Computed values

| Formula | Symmetry | Theory | Result |
|---|---|---|---|
| ruarsite (RuAsS) | - | r2SCAN | S a-axis RMS displacement at 298 K 0.058 Å; RMS atomic displacement (S, b axis, 298 K) 0.057 Å; 298 K rms displacement ⟨u_c²⟩^(1/2) of sulfur atoms 0.057 Å |
| Cu2MgSnSe4 | I-42m | r2SCAN | 298 K rms displacement ⟨u_c²⟩^(1/2) of copper atoms 0.150 Å; rms displacement of Cu perpendicular to c at 298 K 0.139 Å; 298 K rms displacement ⟨u_c²⟩^(1/2) of magnesium atoms 0.131 Å; rms displacement of Mg perpendicular to c at 298 K 0.119 Å; 298 K rms displacement ⟨u_c²⟩^(1/2) of tin atoms 0.103 Å; rms displacement of Sn perpendicular to c at 298 K 0.104 Å |
| ReO2 | Pbcn | r2SCAN | Re a-axis RMS displacement at 298 K 0.040 Å; RMS atomic displacement (Re, b axis, 298 K) 0.039 Å; 298 K rms displacement ⟨u_c²⟩^(1/2) of rhenium atoms 0.039 Å; O a-axis RMS displacement at 298 K 0.063 Å; RMS atomic displacement (O, b axis, 298 K) 0.061 Å; 298 K rms displacement ⟨u_c²⟩^(1/2) of oxygen atoms 0.057 Å |
| monoclinic AsSBr | P2$_1$/c | r²SCAN+rVV10 | As a-axis RMS displacement at 298 K 0.143 Å; RMS atomic displacement (As, b axis, 298 K) 0.145 Å; 298 K rms displacement ⟨u_c²⟩^(1/2) of arsenic atoms 0.125 Å; S a-axis RMS displacement at 298 K 0.138 Å; RMS atomic displacement (S, b axis, 298 K) 0.161 Å; 298 K rms displacement ⟨u_c²⟩^(1/2) of sulfur atoms 0.140 Å |
| rhombohedral Bi$_2$MgZrO$_6$ | R3 | r2SCAN | 298 K rms displacement ⟨u_c²⟩^(1/2) of bismuth atoms 0.083 Å; rms displacement of Bi perpendicular to c at 298 K 0.095 Å; 298 K rms displacement ⟨u_c²⟩^(1/2) of magnesium atoms 0.087 Å; rms displacement of Mg perpendicular to c at 298 K 0.083 Å; 298 K rms displacement ⟨u_c²⟩^(1/2) of zirconium atoms 0.079 Å; rms displacement of Zr perpendicular to c at 298 K 0.079 Å |
| orthorhombic RbGd$_2$CuSe$_4$ | Cmcm | r²SCAN+rVV10 | Cu a-axis RMS displacement at 298 K 0.124 Å; RMS atomic displacement (Cu, b axis, 298 K) 0.121 Å; 298 K rms displacement ⟨u_c²⟩^(1/2) of copper atoms 0.112 Å; Se a-axis RMS displacement at 298 K 0.090 Å; RMS atomic displacement (Se, b axis, 298 K) 0.099 Å; 298 K rms displacement ⟨u_c²⟩^(1/2) of selenium atoms 0.104 Å |
| monoclinic Ca$_2$Hf$_3$S$_8$ | C2/m | r2SCAN | S a-axis RMS displacement at 298 K 0.098 Å; RMS atomic displacement (S, b axis, 298 K) 0.098 Å; 298 K rms displacement ⟨u_c²⟩^(1/2) of sulfur atoms 0.103 Å |
| tetragonal Mg$_{14}$CoMnO$_{16}$ | P4/mmm | r²SCAN+U | 298 K rms displacement ⟨u_c²⟩^(1/2) of magnesium atoms 0.065 Å; rms displacement of Mg perpendicular to c at 298 K 0.064 Å; 298 K rms displacement ⟨u_c²⟩^(1/2) of cobalt atoms 0.059 Å; rms displacement of Co perpendicular to c at 298 K 0.061 Å; 298 K rms displacement ⟨u_c²⟩^(1/2) of manganese atoms 0.059 Å; rms displacement of Mn perpendicular to c at 298 K 0.064 Å |
| C14 Laves phase KAu$_2$ | - | r2SCAN | 298 K rms displacement ⟨u_c²⟩^(1/2) of potassium atoms 0.124 Å; rms displacement of K perpendicular to c at 298 K 0.121 Å; 298 K rms displacement ⟨u_c²⟩^(1/2) of gold atoms 0.114 Å; rms displacement of Au perpendicular to c at 298 K 0.107 Å |
| Zn3As2O6 | P21/c | r2SCAN | O a-axis RMS displacement at 298 K 0.133 Å; RMS atomic displacement (O, b axis, 298 K) 0.115 Å; 298 K rms displacement ⟨u_c²⟩^(1/2) of oxygen atoms 0.123 Å |
| monoclinic BiMgVO$_5$ | P2$_1$/c | r2SCAN | Bi a-axis RMS displacement at 298 K 0.082 Å; RMS atomic displacement (Bi, b axis, 298 K) 0.075 Å; 298 K rms displacement ⟨u_c²⟩^(1/2) of bismuth atoms 0.081 Å; Mg a-axis RMS displacement at 298 K 0.078 Å; RMS atomic displacement (Mg, b axis, 298 K) 0.084 Å; 298 K rms displacement ⟨u_c²⟩^(1/2) of magnesium atoms 0.085 Å |
| trigonal LaTiSbO$_6$ | P312 | r2SCAN | 298 K rms displacement ⟨u_c²⟩^(1/2) of lanthanum atoms 0.068 Å; rms displacement of La perpendicular to c at 298 K 0.095 Å; 298 K rms displacement ⟨u_c²⟩^(1/2) of titanium atoms 0.092 Å; rms displacement of Ti perpendicular to c at 298 K 0.068 Å; 298 K rms displacement ⟨u_c²⟩^(1/2) of antimony atoms 0.074 Å; rms displacement of Sb perpendicular to c at 298 K 0.063 Å |